Calculated properties

Task: estimate the r²SCAN, with faces that a learned potential relaxed and DFT didn't result for B1 Co1 Mo1 (space group No. 62).
Answer: 5 nm particle formation energy from slabs optimized with a machine learning potential rather than DFT -0.091 eV per atom

Task: estimate the r²SCAN, with faces that a learned potential relaxed and DFT didn't result for ordered Ba0.5Sr1.5As (space group No. 164).
Answer: 5 nm particle formation energy from slabs optimized with a machine learning potential rather than DFT -0.899 eV per atom